When an O atom (bonded to 2 In and 2 Ga; 3.03 Å from the defect) at an O vacancy holding two H (charge 0; as two H on metals; the missing O was bonded to 2 In, 1 Ga and 1 Zn; nearest metals Ga at 2.1 Å, In at 2.2 Å, Zn at 2.3 Å, In at 2.5 Å and Zn at 3.2 Å) in a-InGaZnO4 is calculated with DFT-r2SCAN (remark: not checked against measurements; a learned potential made the glass; with the core hole its sign may differ), the initial-state ΔBE(O 1s) vs. the O mean in the defect-free film is 0.24 eV and the defect-induced initial-state shift in the O 1s binding energy of the same atom is 0.09 eV.